First-principles data

CsRb3P2Cl10 (Pmm2) | DFT-PBEsol | shear modulus (Hill average): 6.63 GPa | Young's modulus (Hill average): 16.76 GPa | Poisson's ratio (Hill average): 0.263 | longitudinal speed of sound in a polycrystal: 2.740 km/s | transverse speed of sound in a polycrystal: 1.553 km/s
Al2BP2As (I-4m2) | PET-OMat-S (machine-learned potential) | shear modulus (Hill average): 52.43 GPa | Young's modulus (Hill average): 132.3 GPa | elastic constant C11: 165.7 GPa | elastic constant C12: 36.29 GPa | elastic constant C13: 65.64 GPa | elastic constant C33: 170.8 GPa
InGa3AsBi3 (Amm2) | DFT-PBEsol | shear modulus (Hill average): 18.66 GPa | Young's modulus (Hill average): 49.09 GPa | Poisson's ratio (Hill average): 0.316 | longitudinal speed of sound in a polycrystal: 3.163 km/s | transverse speed of sound in a polycrystal: 1.642 km/s | elastic Debye temperature: 174.6 K
IrSn2 (Fm-3m) | PET-MAD-S 1.6 (machine-learned potential) | shear modulus (Hill average): 34.06 GPa | Young's modulus (Hill average): 92.60 GPa | elastic constant C11: 155.5 GPa | elastic constant C12: 86.80 GPa | elastic constant C44: 33.87 GPa | Poisson's ratio (Hill average): 0.359